Crystal, Symmetry, Case, Method, Remark, Net magnetic moment [μB per atom]
Li5VP2O9, #140, -, GGA-PBE, -, 0.1
TiAu2, #139, "+1.6% biaxial strain in the (001) plane, other dimensions held", r²SCAN, -, 0.2
IrCo2Ni, #47, -, GGA-PBE, not the ground state, 1.0
MnNiF4, #65, +2.25% biaxial strain in the (100) plane, GGA-PBEsol, -, 0.5
rhombohedral FeF3, #167, +3% biaxial strain in the (0001) plane, PBE+U, -, 0.0
Re3Mn3In2C2, #115, -3% biaxial strain in the (001) plane, GGA-PBEsol, not the ground state, 0.6
TiPO3, -, nanosheet, GGA-PBE, -, 0.2
MnRu2NiAl4, #65, -, PW91, -, 0.2
LaScFe4, F-43m, -, GGA-PBE, -, 1.1
FeCuCdAl, P4mm, at 8 GPa, PW91, -, 0.5
RuCoNi3Al5, Amm2, -, GGA-PBEsol, -, 0.1
CrBr2, #136, at 3 GPa, GGA-PBE, -, 1.3
FeCo3S8, #148, +2% biaxial strain in the (0001) plane, GGA-PBE, -, 0.2
FeSiO3, C2/c, -, r²SCAN, -, 0.8
CrTiN2, #123, +3.6% uniaxial strain along [001], GGA-PBEsol, -, 0.6
CrSe2, -, sheet, PBE+rVV10L, -, 0.7
Sr2ZrRuO6, #123, -, GGA-PBE, -, 0.2
Cr4SeTe3, #99, -, PBE+D3(BJ), not the ground state, 0.2
CdMn2Te3, P3m1, -, HSE, -, 0.0
Ba2SrCrO5, I4/mcm, -, PBE+U, -, 0.0
Fe2CuNi, R-3m, -, PW91, -, 1.4
Cr2Sb3Nb3O14, #166, -, PBE+U, -, 0.3
CoAgCu, #156, -4.5% biaxial strain in the (0001) plane, GGA-PBEsol, -, 0.0
Ti4MoCAs4, #156, -, GGA-PBE, -, 0.2
RbTiSSe, #25, -, LDA, -, 0.2
Na3CuVO4, #63, -, r²SCAN, -, 0.0
CoPt7Ni6, #12, -, LDA, doubtful, 0.5
TaRu3N4, #164, -, WC, -, 0.0
IrCo, #166, -1.6% biaxial strain in the (11-20) plane, GGA-PBEsol, -, 0.0
ThNi5, #191, +1.5% biaxial strain in the (0001) plane, r²SCAN, -, 0.2
Mn2CoGaN, #123, +6.75% shear strain between [100] and [001], GGA-PBE, -, 0.6
CoPdNi, #156, -3% biaxial strain in the (11-20) plane, GGA-PBEsol, -, 0.9